Calculated properties

BuSH adsorbed on amorphous SiO2 with 4.1 OH per nm², coverage 0.69 per nm², intact by r2SCAN+rVV10 (remark: this method missed its lab check; one small patch, and a learned potential made the glass; the surface is metastable, as it has a lower form) -> E_slab+ads − E_slab − E_ads,free -0.94 eV